First-principles data

## tetragonal Fe₅BGe₂ (I4/mcm)
PET-OMat-S (machine-learned potential) results
lowest q = 0 optical phonon frequency ν_opt (minus sign if imaginary): -166.1 cm^-1

## rhombohedral Sc₄RuAu₂Ga (R3̄m)
HSE06 hybrid DFT results
elastic tensor component C33: 196.1 GPa
elastic tensor component C44: 35.04 GPa
Poisson's ratio (Voigt–Reuss–Hill average): 0.344
speed of sound (longitudinal, polycrystalline): 4.463 km/s
S-wave velocity of the polycrystalline material: 2.179 km/s
θ_D from elastic constants: 275.4 K

## orthorhombic scandium phosphate (ScPO₄) (Cmcm)
DFT-LDA results
calculated minimum direct energy gap: 3.491 eV

## tetragonal CoZn₆Pd (P4/mmm), P = 5 GPa
DFT (PBEsol) results
density of states within about 0.2 eV of the Fermi energy: 0.487 states/eV per atom

## VMo2 (P21/m)
PET-OMat-S (machine-learned potential) results
modulus of rigidity (Hill average): 83.81 GPa
Young's modulus (Voigt–Reuss–Hill average): 224.1 GPa
relative total energy (I4/mmm phase taken as zero): 34.96 meV atom⁻¹
Poisson's ratio (Voigt–Reuss–Hill average): 0.337
speed of sound (longitudinal, polycrystalline): 6.162 km/s
S-wave velocity of the polycrystalline material: 3.056 km/s

## orthorhombic BaPdSb₂ (Cmcm)
r2SCAN meta-GGA results
cell volume per atom: 28.5 Å³ per atom

## rhombohedral K₃TaSeTe₃ (R3m), +1% [0001] uniaxial strain
revM11 results
calculated electronic band gap: 6.27 eV

## tetragonal Co₂Ag₃Al₃ (P4/mmm)
DFT (PBEsol) results
net magnetization: 0.11 μ_B/atom

## triclinic C₈H₂₈F₆N₂O₄V₂ (P1̄), P = 0.5 GPa
PET-OMat-S+D3(BJ) (machine-learned potential) results
lowest q = 0 optical phonon frequency ν_opt (minus sign if imaginary): 47.85 cm^-1

## tetragonal FeCuAl (P4/nmm), FM configuration
DFT (PBEsol) results
net magnetization: 0.64 μ_B/atom

## Mg2La3Sn (Cmmm)
M06-SX results
density of states within about 0.2 eV of the Fermi energy: 0.633 states/eV per atom

## tetragonal Eu₃TiPt₄ (P4/mmm)
DFT (PBEsol) results
remark: without LO-TO splitting
highest optical phonon frequency at Γ: 219 cm^-1

## monoclinic GdY₃Al₄O₁₂ (Pm), same cell size and shape as GdY₃Sc₄O₁₂
HSE06 hybrid DFT results
electron effective mass m*: 0.38 m₀

## cubic calcium hydride (CaH₂) (Fm3̄m)
HSE06 hybrid DFT results
E_f: -0.59 eV atom⁻¹
measured: CaH2 (Pnma): formation enthalpy -181.5 kJ/mol (single crystal, 298 K)

## trigonal RbCrS₂O₈ (P3̄), shear strain of +2.4% between the [0001] and [11̄00] directions
DFT (PBEsol) results
remark: doubtful
electron effective mass m*: 6.01 m₀

## Zr2TiCrS8 (P-3m1), on the lattice of Zr2TiTaS8
PBEsol+DMFT results
calculated electronic band gap: 0.00 eV

## hexagonal Hf₆PtAl₂ (P6̄2m)
rev-vdW-DF2 results
density of states within about 0.2 eV of the Fermi energy: 0.885 states/eV per atom

## GaSb3P3As (Pm)
PET-OMat-S (machine-learned potential) results
lowest q = 0 optical phonon frequency ν_opt (minus sign if imaginary): 61.78 cm^-1

## rhombohedral La₂PdAuO₆ (R3̄)
r2SCAN meta-GGA results
density of states within about 0.2 eV of the Fermi energy: 0.353 states/eV per atom

## C6H2Br2N2O (P212121), at 2 GPa
OFR2 results
calculated minimum direct energy gap: 2.006 eV

## tetragonal SrAg₂Te₂ (I4/mmm)
MACE-MPA-0 (machine-learned potential) results
E_f: -0.70 eV atom⁻¹

## tetragonal HfMn₂Al₅ (I4/mmm)
DFT-LDA results
remark: doubtful: it includes the strain energy of another functional's geometry
E_f: -0.31 eV atom⁻¹

## rhombohedral LaHfP₂ (R3̄m)
DFT (PBEsol) results
remark: without LO-TO splitting
highest optical phonon frequency at Γ: 337 cm^-1

## cubic KBaP (F4̄3m)
DFT (PBEsol) results
calculated electronic band gap: 1.11 eV